Relaxed structures from a DFT study of Be on In's site in InP (F-43m)

They can include metastable forms and reference structures, such as a clean host or a free molecule. Learned potentials proposed many of the starting structures, and made any amorphous part.

A periodic cell (BeIn127P128, charge -1), relaxed in HSE06:
256
Lattice="-11.8044 11.8044 11.8044 11.8044 -11.8044 11.8044 11.8044 11.8044 -11.8044" pbc="T T T"
In 11.828 8.934 -8.934
In 8.934 11.828 -8.934
P 7.378 7.378 -7.378
P 13.264 7.418 -7.417
P 10.333 10.333 -7.392
P 7.418 13.264 -7.417
In 5.903 5.902 -5.902
In 11.808 5.928 -5.927
In 8.862 8.862 -5.917
In 5.928 11.808 -5.927
P 7.369 4.421 -4.421
P 13.277 4.441 -4.44
P 4.421 7.369 -4.421
P 10.327 7.38 -4.43
P 7.38 10.327 -4.43
P 4.441 13.277 -4.44
In 11.806 2.959 -2.959
In 8.85 5.902 -2.954
In 14.759 5.903 -2.954
In 5.902 8.85 -2.954
In 11.805 8.854 -2.954
In 2.959 11.806 -2.959
In 8.854 11.805 -2.954
In 5.903 14.759 -2.954
In 5.883 2.946 -2.945
In 17.721 2.942 -2.942
In 2.946 5.883 -2.946
In 2.942 17.721 -2.942
P 7.374 1.474 -1.474
P 13.279 1.479 -1.479
P 19.197 1.472 -1.472
P 4.387 4.387 -1.459
P 10.328 4.428 -1.477
P 16.235 4.424 -1.477
P 1.474 7.374 -1.474
P 7.364 7.364 -1.472
P 13.281 7.377 -1.476
P 4.428 10.328 -1.477
P 10.326 10.326 -1.474
P 1.479 13.279 -1.478
P 7.377 13.281 -1.476
P 4.424 16.235 -1.477
P 1.472 19.197 -1.472
P 1.305 1.305 -1.305
Be 0 0 0
In 5.887 0 0
In 11.805 0 0
In 17.722 0 0
In 2.87 2.87 -0.024
In 8.85 2.95 -0.001
In 14.759 2.95 0.001
In 0 5.887 0
In 5.877 5.877 -0.003
In 11.804 5.902 0
In 2.95 8.85 -0.001
In 8.845 8.845 -0.001
In 0 11.804 0
In 5.902 11.804 0
In 2.95 14.759 0.001
In 0 17.722 0
P 1.305 -1.305 1.305
P -1.305 1.305 1.305
P 7.374 -1.474 1.475
P 13.279 -1.479 1.479
P 19.197 -1.472 1.472
P 4.412 1.472 1.472
P 10.33 1.479 1.479
P 16.235 1.474 1.475
P 1.472 4.412 1.472
P 7.374 4.424 1.478
P 13.281 4.428 1.477
P -1.474 7.374 1.475
P 4.424 7.374 1.478
P 10.328 7.377 1.477
P 1.479 10.33 1.479
P 7.377 10.327 1.477
P -1.479 13.279 1.479
P 4.428 13.281 1.477
P 1.474 16.235 1.475
P -1.472 19.197 1.472
In 5.883 -2.946 2.946
In 17.721 -2.942 2.942
In 2.87 -0.024 2.87
In -0.024 2.87 2.87
In 5.887 2.942 2.942
In 17.726 2.946 2.946
In -2.946 5.883 2.946
In 2.942 5.887 2.942
In -2.942 17.721 2.942
In 2.946 17.725 2.946
In 11.806 -2.959 2.959
In 8.85 -0.001 2.95
In 14.759 0.001 2.95
In 11.803 2.959 2.959
In 8.85 5.902 2.955
In 14.759 5.902 2.955
In -0.001 8.85 2.95
In 5.903 8.85 2.955
In 11.804 8.854 2.955
In -2.959 11.806 2.959
In 2.959 11.802 2.959
In 8.854 11.804 2.955
In 0.001 14.759 2.95
In 5.902 14.759 2.955
P 7.369 -4.421 4.422
P 13.277 -4.44 4.441
P 4.387 -1.459 4.387
P 10.328 -1.477 4.428
P 16.235 -1.478 4.425
P 1.472 1.472 4.412
P 7.374 1.478 4.425
P 13.281 1.477 4.428
P -1.459 4.387 4.387
P 4.426 4.426 4.427
P 10.332 4.44 4.441
P 16.24 4.421 4.422
P -4.421 7.369 4.422
P 1.478 7.374 4.425
P 7.383 7.383 4.436
P 13.282 7.38 4.431
P -1.477 10.328 4.428
P 4.44 10.331 4.441
P 10.33 10.33 4.431
P -4.44 13.277 4.441
P 1.477 13.281 4.428
P 7.38 13.282 4.431
P -1.478 16.235 4.425
P 4.421 16.24 4.422
In 5.902 -5.902 5.903
In 11.808 -5.927 5.928
In 8.85 -2.955 5.902
In 14.759 -2.954 5.903
In 2.946 -2.946 5.884
In 0 0 5.887
In 5.877 -0.003 5.877
In 11.804 0 5.902
In -2.946 2.946 5.884
In 2.942 2.942 5.888
In 8.85 2.954 5.903
In 14.759 2.955 5.902
In -5.902 5.902 5.903
In -0.003 5.877 5.877
In 5.902 5.902 5.902
In 11.801 5.928 5.928
In -2.955 8.85 5.902
In 2.954 8.85 5.903
In 8.859 8.858 5.921
In -5.927 11.808 5.928
In 0 11.804 5.903
In 5.928 11.801 5.928
In -2.954 14.759 5.903
In 2.955 14.759 5.902
P 7.378 -7.378 7.378
P 13.264 -7.417 7.418
P 4.421 -4.421 7.369
P 10.327 -4.43 7.38
P 1.474 -1.474 7.374
P 7.364 -1.473 7.364
P 13.281 -1.476 7.377
P -1.474 1.474 7.374
P 4.424 1.478 7.374
P 10.328 1.477 7.377
P -4.421 4.421 7.369
P 1.478 4.424 7.374
P 7.383 4.435 7.383
P 13.282 4.431 7.38
P -7.378 7.378 7.378
P -1.473 7.364 7.364
P 4.435 7.383 7.383
P 10.345 7.417 7.418
P -4.43 10.327 7.38
P 1.477 10.327 7.377
P 7.417 10.345 7.418
P -7.417 13.264 7.418
P -1.476 13.281 7.377
P 4.431 13.282 7.38
In 2.95 -0.001 8.85
In 8.845 -0.002 8.846
In -0.001 2.95 8.85
In 5.902 2.954 8.85
In 2.955 5.902 8.85
In -0.002 8.845 8.846
In 11.828 -8.934 8.934
In 8.862 -5.917 8.862
In 5.902 -2.955 8.85
In 11.805 -2.955 8.855
In 11.804 2.955 8.855
In -2.955 5.902 8.85
In 8.858 5.921 8.859
In -5.917 8.862 8.862
In 5.921 8.858 8.859
In 11.781 8.934 8.934
In -8.934 11.828 8.934
In -2.955 11.805 8.855
In 2.955 11.804 8.855
In 8.934 11.78 8.934
P 10.332 -7.392 10.333
P 7.38 -4.43 10.327
P 4.427 -1.477 10.328
P 10.326 -1.474 10.326
P 1.479 1.479 10.33
P 7.377 1.477 10.328
P -1.477 4.428 10.328
P 4.44 4.44 10.332
P 10.33 4.431 10.33
P -4.43 7.38 10.327
P 1.477 7.377 10.328
P 7.417 7.417 10.345
P -7.392 10.333 10.333
P -1.474 10.326 10.326
P 4.431 10.33 10.33
P 10.499 10.499 10.5
In 8.934 -8.934 11.829
In 5.928 -5.927 11.808
In 2.959 -2.959 11.807
In 8.854 -2.955 11.806
In 0 0 11.805
In 5.902 0 11.805
In -2.959 2.959 11.807
In 2.959 2.959 11.803
In 8.854 2.955 11.804
In -5.927 5.928 11.808
In 0 5.902 11.805
In 5.928 5.928 11.801
In -8.934 8.934 11.828
In -2.955 8.854 11.806
In 2.955 8.854 11.804
In 8.934 8.934 11.781
P 7.418 -7.417 13.264
P 4.44 -4.44 13.278
P 1.479 -1.479 13.279
P 7.377 -1.476 13.282
P -1.479 1.479 13.279
P 4.427 1.477 13.281
P -4.44 4.441 13.278
P 1.477 4.428 13.281
P 7.38 4.431 13.282
P -7.417 7.418 13.264
P -1.476 7.377 13.282
P 4.431 7.38 13.282
In 5.903 -2.954 14.76
In 2.95 0.001 14.76
In 0.001 2.95 14.759
In 5.902 2.955 14.759
In -2.954 5.903 14.759
In 2.955 5.902 14.759
P 4.424 -1.478 16.235
P 1.474 1.475 16.235
P -1.478 4.424 16.235
P 4.421 4.421 16.24
In 2.942 -2.942 17.722
In 0 0 17.722
In -2.942 2.942 17.722
In 2.946 2.946 17.726
P 1.472 -1.472 19.197
P -1.472 1.472 19.197

A periodic cell (BeIn127P128, charge -1), relaxed in DD-r2SCAN (10.3% exact exchange):
256
Lattice="-11.784 11.784 11.784 11.784 -11.784 11.784 11.784 11.784 -11.784" pbc="T T T"
In 11.808 8.918 -8.917
In 8.917 11.808 -8.917
P 7.365 7.365 -7.365
P 13.24 7.404 -7.404
P 10.314 10.315 -7.379
P 7.403 13.241 -7.404
In 5.892 5.892 -5.892
In 11.787 5.917 -5.917
In 8.846 8.847 -5.906
In 5.917 11.787 -5.917
P 7.356 4.414 -4.414
P 13.254 4.433 -4.432
P 4.413 7.356 -4.413
P 10.308 7.367 -4.422
P 7.367 10.309 -4.422
P 4.432 13.254 -4.432
In 11.785 2.954 -2.954
In 2.953 11.786 -2.954
In 5.873 2.941 -2.941
In 17.69 2.937 -2.937
In 2.94 5.874 -2.941
In 8.834 5.892 -2.949
In 14.733 5.892 -2.949
In 5.891 8.835 -2.949
In 11.784 8.839 -2.949
In 8.838 11.785 -2.949
In 5.892 14.734 -2.949
In 2.937 17.691 -2.937
P 7.361 1.472 -1.472
P 13.255 1.476 -1.476
P 19.163 1.47 -1.469
P 4.379 4.38 -1.457
P 10.31 4.42 -1.474
P 16.206 4.417 -1.475
P 1.471 7.361 -1.472
P 7.351 7.351 -1.47
P 13.258 7.364 -1.474
P 4.419 10.31 -1.474
P 10.307 10.308 -1.472
P 1.476 13.256 -1.476
P 7.364 13.258 -1.473
P 4.416 16.207 -1.475
P 1.469 19.164 -1.469
P 1.305 1.305 -1.305
Be -0.001 0 0
In 5.876 0 0
In 11.783 0 0
In 17.69 0 0
In 2.866 2.866 -0.024
In 8.834 2.945 -0.001
In 14.733 2.945 0.001
In -0.001 5.877 0
In 5.866 5.867 -0.003
In 11.783 5.892 0
In 2.944 8.835 -0.001
In 8.829 8.83 -0.002
In -0.001 11.784 0
In 5.891 11.784 0
In 2.944 14.733 0.001
In -0.001 17.691 0
P 1.305 -1.305 1.306
P -1.306 1.305 1.306
P 7.36 -1.472 1.472
P 13.255 -1.476 1.477
P 19.163 -1.47 1.47
P 4.404 1.47 1.47
P 10.311 1.476 1.477
P 16.206 1.472 1.472
P 1.469 4.404 1.47
P 7.361 4.417 1.475
P 13.257 4.42 1.475
P -1.472 7.361 1.472
P 4.416 7.361 1.475
P 10.309 7.364 1.474
P 1.476 10.312 1.477
P 7.364 10.31 1.474
P -1.477 13.256 1.477
P 4.419 13.258 1.475
P 1.471 16.207 1.472
P -1.47 19.164 1.47
In 5.873 -2.941 2.941
In 17.69 -2.937 2.938
In 2.866 -0.024 2.867
In 8.834 -0.001 2.945
In 14.733 0.001 2.945
In -0.025 2.866 2.867
In 5.877 2.937 2.938
In 17.694 2.941 2.941
In -2.942 5.874 2.941
In 2.937 5.877 2.937
In 8.834 5.892 2.95
In 14.733 5.892 2.95
In -0.002 8.834 2.945
In 5.892 8.834 2.95
In 11.782 8.839 2.95
In 8.838 11.783 2.95
In 0 14.733 2.945
In 5.891 14.733 2.95
In -2.938 17.691 2.938
In 2.94 17.694 2.941
In 11.785 -2.954 2.954
In 11.781 2.954 2.954
In -2.955 11.786 2.954
In 2.953 11.782 2.954
P 7.356 -4.414 4.414
P 13.254 -4.433 4.433
P 4.379 -1.457 4.38
P 10.309 -1.474 4.42
P 16.206 -1.475 4.417
P 1.469 1.47 4.405
P 7.361 1.475 4.417
P 13.257 1.474 4.42
P -1.458 4.38 4.38
P 4.418 4.419 4.419
P 10.313 4.433 4.433
P 16.211 4.414 4.414
P -4.414 7.356 4.414
P 1.475 7.361 4.417
P 7.37 7.37 4.428
P 13.259 7.367 4.423
P -1.475 10.31 4.42
P 4.432 10.314 4.433
P 10.312 10.312 4.423
P -4.433 13.254 4.433
P 1.474 13.258 4.42
P 7.367 13.259 4.423
P -1.476 16.207 4.417
P 4.413 16.212 4.414
In 5.892 -5.892 5.893
In 11.786 -5.917 5.918
In 2.94 -2.941 5.874
In 8.834 -2.95 5.892
In 14.733 -2.949 5.893
In -0.001 0 5.877
In 5.866 -0.003 5.867
In 11.783 0 5.892
In -2.942 2.941 5.874
In 2.936 2.937 5.878
In 8.834 2.949 5.893
In 14.733 2.95 5.892
In -5.893 5.892 5.893
In -0.004 5.867 5.867
In 5.891 5.892 5.892
In 11.78 5.917 5.918
In -2.95 8.835 5.892
In 2.949 8.834 5.893
In 8.842 8.843 5.911
In -5.918 11.787 5.917
In -0.001 11.784 5.892
In 5.917 11.781 5.917
In -2.95 14.734 5.893
In 2.949 14.733 5.892
P 7.364 -7.365 7.365
P 13.24 -7.404 7.404
P 4.413 -4.414 7.357
P 10.308 -4.423 7.368
P 1.471 -1.472 7.361
P 7.351 -1.47 7.352
P 13.258 -1.474 7.365
P -1.472 1.472 7.362
P 4.416 1.475 7.362
P 10.309 1.474 7.365
P -4.414 4.414 7.357
P 1.474 4.417 7.362
P 7.37 4.428 7.371
P 13.259 4.423 7.368
P -7.366 7.365 7.365
P -1.471 7.351 7.352
P 4.427 7.37 7.371
P 10.326 7.404 7.404
P -4.423 10.309 7.368
P 1.473 10.31 7.365
P 7.403 10.327 7.404
P -7.405 13.241 7.404
P -1.474 13.258 7.365
P 4.422 13.259 7.368
In 8.846 -5.907 8.847
In 5.891 -2.95 8.835
In 11.784 -2.949 8.839
In 2.944 -0.001 8.835
In 8.829 -0.002 8.83
In -0.002 2.945 8.835
In 5.892 2.949 8.835
In 11.782 2.95 8.839
In -2.95 5.892 8.835
In 2.949 5.892 8.835
In 8.842 5.91 8.843
In -5.907 8.847 8.847
In -0.003 8.83 8.83
In 5.91 8.843 8.843
In -2.95 11.785 8.839
In 2.949 11.783 8.839
In 11.808 -8.918 8.918
In 11.759 8.917 8.918
In -8.918 11.808 8.918
In 8.917 11.76 8.918
P 10.314 -7.38 10.315
P 7.367 -4.423 10.309
P 4.419 -1.474 10.311
P 10.307 -1.472 10.308
P 1.476 1.476 10.312
P 7.363 1.474 10.31
P -1.475 4.42 10.311
P 4.432 4.433 10.314
P 10.312 4.423 10.313
P -4.423 7.367 10.309
P 1.473 7.364 10.31
P 7.403 7.404 10.327
P -7.38 10.314 10.315
P -1.473 10.308 10.308
P 4.422 10.312 10.312
P 10.478 10.479 10.479
In 8.917 -8.918 11.809
In 5.917 -5.917 11.788
In 2.953 -2.954 11.786
In 8.838 -2.949 11.785
In -0.001 0 11.784
In 5.891 0 11.784
In 8.838 2.95 11.783
In -2.955 2.954 11.786
In 2.953 2.954 11.782
In -5.918 5.917 11.788
In -0.001 5.892 11.784
In 5.917 5.917 11.781
In -2.95 8.839 11.785
In 2.949 8.839 11.783
In -8.918 8.918 11.809
In 8.917 8.918 11.76
P 7.403 -7.404 13.241
P -7.405 7.404 13.241
P 4.432 -4.433 13.255
P 1.476 -1.476 13.256
P 7.364 -1.474 13.259
P -1.477 1.476 13.256
P 4.419 1.474 13.258
P -4.433 4.433 13.255
P 1.474 4.42 13.258
P 7.367 4.423 13.26
P -1.475 7.364 13.259
P 4.422 7.367 13.26
In 5.892 -2.949 14.734
In 2.944 0.001 14.734
In 0 2.945 14.734
In 5.891 2.95 14.734
In -2.95 5.892 14.734
In 2.949 5.892 14.734
P 4.416 -1.475 16.207
P 1.471 1.472 16.207
P -1.476 4.417 16.207
P 4.413 4.414 16.212
In 2.937 -2.937 17.691
In -0.001 0 17.691
In -2.938 2.937 17.691
In 2.94 2.941 17.695
P 1.469 -1.47 19.164
P -1.47 1.47 19.164

A periodic cell (BeIn127P128, charge -1), relaxed in r2SCAN:
256
Lattice="-11.8135 11.8135 11.8135 11.8135 -11.8135 11.8135 11.8135 11.8135 -11.8135" pbc="T T T"
In 11.838 8.941 -8.941
In 8.94 11.838 -8.941
P 7.383 7.384 -7.383
P 13.273 7.423 -7.423
P 10.34 10.34 -7.398
P 7.423 13.274 -7.423
In 5.906 5.907 -5.907
In 11.816 5.932 -5.932
In 8.869 8.869 -5.921
In 5.932 11.817 -5.932
P 7.374 4.425 -4.424
P 13.287 4.444 -4.444
P 4.424 7.375 -4.424
P 10.334 7.386 -4.434
P 7.385 10.335 -4.434
P 4.444 13.288 -4.444
In 11.815 2.962 -2.961
In 8.856 5.907 -2.957
In 14.77 5.907 -2.956
In 5.906 8.857 -2.957
In 11.814 8.861 -2.957
In 2.961 11.816 -2.961
In 8.861 11.815 -2.956
In 5.906 14.771 -2.956
In 5.888 2.948 -2.948
In 17.734 2.944 -2.944
In 2.948 5.888 -2.948
In 2.944 17.735 -2.944
P 7.379 1.476 -1.475
P 13.289 1.48 -1.48
P 19.211 1.473 -1.473
P 4.389 4.39 -1.46
P 10.335 4.431 -1.478
P 16.247 4.428 -1.478
P 1.475 7.38 -1.475
P 7.369 7.369 -1.474
P 13.291 7.383 -1.477
P 4.43 10.336 -1.478
P 10.333 10.334 -1.475
P 1.479 13.289 -1.48
P 7.382 13.292 -1.477
P 4.427 16.248 -1.478
P 1.472 19.212 -1.473
P 1.305 1.305 -1.305
Be -0.001 0 0
In 5.891 0 0
In 11.813 0 0
In 17.735 0 0
In 2.872 2.873 -0.024
In 8.856 2.952 -0.001
In 14.77 2.952 0.001
In -0.001 5.892 0
In 5.88 5.881 -0.003
In 11.813 5.907 0
In 2.952 8.857 -0.001
In 8.851 8.852 -0.002
In -0.001 11.814 0
In 5.906 11.814 0
In 2.952 14.77 0.001
In -0.001 17.735 0
P 1.305 -1.305 1.306
P -1.306 1.305 1.305
P 7.379 -1.475 1.476
P 13.289 -1.48 1.48
P 19.211 -1.473 1.473
P 4.414 1.473 1.473
P 10.337 1.48 1.48
P 16.247 1.476 1.476
P 1.472 4.415 1.473
P 7.379 4.428 1.479
P 13.29 4.431 1.478
P -1.476 7.38 1.476
P 4.427 7.38 1.479
P 10.335 7.383 1.478
P 1.479 10.338 1.48
P 7.382 10.335 1.478
P -1.481 13.289 1.48
P 4.43 13.291 1.478
P 1.475 16.248 1.476
P -1.474 19.212 1.473
In 5.888 -2.948 2.949
In 17.734 -2.944 2.945
In 2.872 -0.025 2.873
In -0.025 2.872 2.873
In 5.891 2.944 2.945
In 17.738 2.948 2.949
In -2.949 5.888 2.949
In 2.944 5.892 2.945
In -2.945 17.735 2.945
In 2.948 17.739 2.949
In 11.815 -2.961 2.962
In 8.856 -0.001 2.953
In 14.77 0.001 2.953
In 11.811 2.962 2.962
In 8.856 5.907 2.957
In 14.77 5.907 2.957
In -0.002 8.857 2.953
In 5.906 8.856 2.957
In 11.812 8.861 2.957
In -2.962 11.816 2.962
In 2.961 11.812 2.962
In 8.861 11.813 2.957
In 0 14.77 2.953
In 5.906 14.77 2.957
P 7.374 -4.425 4.425
P 13.287 -4.444 4.444
P 4.389 -1.46 4.39
P 10.335 -1.478 4.431
P 16.247 -1.479 4.428
P 1.472 1.473 4.415
P 7.379 1.479 4.428
P 13.29 1.478 4.431
P -1.461 4.39 4.39
P 4.429 4.43 4.43
P 10.339 4.444 4.444
P 16.252 4.425 4.425
P -4.425 7.375 4.425
P 1.478 7.38 4.428
P 7.388 7.389 4.439
P 13.292 7.386 4.434
P -1.479 10.336 4.431
P 4.443 10.34 4.444
P 10.337 10.338 4.434
P -4.445 13.288 4.444
P 1.477 13.291 4.431
P 7.385 13.292 4.434
P -1.479 16.248 4.428
P 4.424 16.252 4.425
In 5.906 -5.907 5.907
In 11.816 -5.932 5.933
In 8.856 -2.957 5.907
In 14.77 -2.957 5.907
In 2.948 -2.948 5.889
In -0.001 0 5.892
In 5.88 -0.003 5.881
In 11.813 0 5.907
In -2.949 2.948 5.889
In 2.944 2.944 5.892
In 8.856 2.957 5.907
In 14.77 2.957 5.907
In -5.908 5.907 5.907
In -0.004 5.881 5.881
In 5.906 5.906 5.907
In 11.81 5.932 5.933
In -2.958 8.857 5.907
In 2.956 8.856 5.907
In 8.865 8.865 5.926
In -5.933 11.817 5.933
In -0.001 11.814 5.907
In 5.932 11.81 5.933
In -2.957 14.771 5.907
In 2.956 14.77 5.907
P 7.383 -7.384 7.384
P 13.273 -7.423 7.424
P 4.424 -4.425 7.375
P 10.334 -4.434 7.386
P 1.475 -1.475 7.38
P 7.369 -1.474 7.37
P 13.291 -1.477 7.383
P -1.476 1.476 7.38
P 4.427 1.479 7.38
P 10.335 1.478 7.383
P -4.425 4.425 7.375
P 1.478 4.428 7.38
P 7.388 4.439 7.389
P 13.292 4.434 7.386
P -7.384 7.384 7.384
P -1.475 7.369 7.37
P 4.438 7.389 7.389
P 10.353 7.423 7.424
P -4.435 10.335 7.386
P 1.477 10.335 7.383
P 7.423 10.353 7.424
P -7.424 13.274 7.424
P -1.478 13.292 7.383
P 4.433 13.292 7.386
In 11.837 -8.941 8.941
In 8.868 -5.921 8.869
In 5.906 -2.957 8.857
In 11.814 -2.957 8.862
In 2.952 -0.001 8.857
In 8.851 -0.002 8.852
In -0.002 2.952 8.857
In 5.906 2.957 8.857
In 11.812 2.957 8.862
In -2.958 5.907 8.857
In 2.956 5.907 8.857
In 8.865 5.925 8.866
In -5.922 8.869 8.869
In -0.003 8.852 8.852
In 5.925 8.865 8.866
In 11.788 8.941 8.941
In -8.942 11.838 8.941
In -2.958 11.814 8.862
In 2.956 11.813 8.862
In 8.94 11.789 8.941
P 10.34 -7.398 10.341
P 7.385 -4.434 10.335
P 4.43 -1.478 10.336
P 10.333 -1.476 10.334
P 1.479 1.48 10.338
P 7.382 1.478 10.336
P -1.479 4.431 10.336
P 4.443 4.444 10.34
P 10.337 4.434 10.338
P -4.435 7.386 10.335
P 1.477 7.383 10.336
P -7.399 10.34 10.341
P -1.476 10.333 10.334
P 4.433 10.338 10.338
P 7.423 7.423 10.354
P 10.507 10.508 10.508
In 8.94 -8.941 11.838
In 5.932 -5.932 11.817
In 2.961 -2.962 11.816
In 8.861 -2.957 11.815
In -0.001 0 11.814
In 5.906 0 11.814
In -2.962 2.962 11.816
In 2.961 2.962 11.812
In 8.861 2.957 11.813
In -5.933 5.932 11.817
In -0.001 5.907 11.814
In 5.932 5.932 11.811
In -8.942 8.941 11.838
In -2.958 8.861 11.815
In 2.956 8.861 11.813
In 8.94 8.941 11.789
P 7.423 -7.423 13.274
P 4.443 -4.444 13.288
P 1.479 -1.48 13.29
P 7.382 -1.478 13.292
P -1.481 1.48 13.29
P 4.43 1.478 13.291
P -4.445 4.444 13.288
P 1.477 4.431 13.291
P 7.385 4.434 13.293
P -7.424 7.423 13.274
P -1.478 7.383 13.292
P 4.433 7.386 13.293
In 5.906 -2.957 14.771
In 2.952 0.001 14.771
In 0 2.952 14.771
In 5.906 2.957 14.771
In -2.957 5.907 14.771
In 2.956 5.907 14.771
P 4.427 -1.479 16.248
P 1.475 1.476 16.248
P -1.479 4.428 16.248
P 4.424 4.425 16.253
In 2.944 -2.944 17.735
In -0.001 0 17.736
In -2.945 2.944 17.735
In 2.948 2.948 17.739
P 1.472 -1.473 19.212
P -1.474 1.473 19.212
